{"compound": "MgGaAlSeSTe2", "space_group": "P1", "method": "SevenNet-0 (machine-learned potential)", "bulk modulus B_0 [GPa]": 27}
{"compound": "trigonal Mo2RhAl9", "space_group": "#149", "method": "PET-MAD-S 1.6 (machine-learned potential)", "bulk modulus B_0 [GPa]": 119}
{"compound": "monoclinic Sr3CaSe8", "space_group": "#3", "method": "PET-OMat-S (machine-learned potential)", "bulk modulus B_0 [GPa]": 32}
{"compound": "monoclinic I3BrCl4", "space_group": "#6", "method": "PET-OMat-S+D3(BJ) (machine-learned potential)", "bulk modulus B_0 [GPa]": 9}
{"compound": "trigonal SrCaNI", "space_group": "#164", "method": "PET-MAD-S 1.6 (machine-learned potential)", "bulk modulus B_0 [GPa]": 48}
{"compound": "rhombohedral Nb2VS3", "space_group": "#155", "method": "DFT (PBEsol)", "bulk modulus B_0 [GPa]": 193}
{"compound": "trigonal Zn4SeTe3", "space_group": "#156", "method": "DFT (PBEsol)", "bulk modulus B_0 [GPa]": 53}
{"compound": "rhombohedral CuFe2IO6", "space_group": "#146", "method": "SevenNet-0 (machine-learned potential)", "remark": "doubtful: the cell is unstable against strain in DFT", "bulk modulus B_0 [GPa]": 86}
{"compound": "ScAsO4", "space_group": "Pbcn", "method": "DFT (PBEsol)", "bulk modulus B_0 [GPa]": 156}
{"compound": "Ba2AgO2F", "space_group": "R-3m", "method": "r2SCAN meta-GGA", "bulk modulus B_0 [GPa]": 51}
{"compound": "tetragonal LuBi3O4Br4", "space_group": "#107", "method": "SevenNet-l3i5+D3(BJ) (machine-learned potential)", "bulk modulus B_0 [GPa]": 38}
{"compound": "tetragonal TaFeIr2", "space_group": "#119", "method": "DFT (PBEsol)", "remark": "not the ground state", "bulk modulus B_0 [GPa]": 286}
{"compound": "SrBePH", "space_group": "P3m1", "method": "DFT (PBEsol)", "bulk modulus B_0 [GPa]": 70}
{"compound": "RhIr4Al5", "space_group": "P4/mmm", "method": "PET-OMat-S (machine-learned potential)", "bulk modulus B_0 [GPa]": 220}
{"compound": "trigonal Th2As2Se", "space_group": "#164", "method": "LDA+SOC", "bulk modulus B_0 [GPa]": 90}
{"compound": "cubic Y6AlGaCN", "space_group": "#216", "method": "DFT (PBEsol)", "bulk modulus B_0 [GPa]": 90}
{"compound": "tetragonal YAuZn2Ga", "space_group": "#119", "method": "DFT (PBEsol)", "bulk modulus B_0 [GPa]": 98}
{"compound": "V2N", "space_group": "Pnnm", "method": "DFT (PBEsol)", "bulk modulus B_0 [GPa]": 280}
{"compound": "trigonal YScCu2Ga2", "space_group": "#164", "method": "HSEsol", "bulk modulus B_0 [GPa]": 97}
{"compound": "cubic V6PtSi", "space_group": "#200", "method": "DFT-LDA", "bulk modulus B_0 [GPa]": 238}
{"compound": "Na2LaO6I", "space_group": "R-3", "method": "MACE-MPA-0 (machine-learned potential)", "bulk modulus B_0 [GPa]": 76}
{"compound": "cubic Mg2ScZn", "space_group": "#216", "method": "PET-OMat-S (machine-learned potential)", "bulk modulus B_0 [GPa]": 50}
{"compound": "orthorhombic CaSn3Se4", "space_group": "#65", "method": "PET-OMat-S (machine-learned potential)", "bulk modulus B_0 [GPa]": 48}
{"compound": "tetragonal Sc3Ni2Zn", "space_group": "#123", "method": "DFT (PBEsol)", "bulk modulus B_0 [GPa]": 106}
{"compound": "Ba4PN", "space_group": "P2/m", "method": "DFT (PBEsol)", "bulk modulus B_0 [GPa]": 16}
{"compound": "Mg2VTaN4", "space_group": "P2/m", "method": "DFT (PBEsol)", "bulk modulus B_0 [GPa]": 211}
{"compound": "CaNbB4", "space_group": "P6/mmm", "method": "SevenNet-0 (machine-learned potential)", "bulk modulus B_0 [GPa]": 222}
{"compound": "BaFeCoP2", "space_group": "I-4m2", "method": "r2SCAN meta-GGA", "bulk modulus B_0 [GPa]": 101}
{"compound": "monoclinic SrMgO4", "space_group": "#5", "method": "MACE-MPA-0 (machine-learned potential)", "bulk modulus B_0 [GPa]": 92}
{"compound": "PbSi3Ge4", "space_group": "Pm", "method": "PET-OMat-S (machine-learned potential)", "bulk modulus B_0 [GPa]": 58}
{"compound": "orthorhombic TiPdGeSi", "space_group": "#31", "method": "HSE06 hybrid DFT", "bulk modulus B_0 [GPa]": 135}
{"compound": "tetragonal V4Ru6ZnIn", "space_group": "#139", "method": "PET-MAD-S 1.6 (machine-learned potential)", "bulk modulus B_0 [GPa]": 196}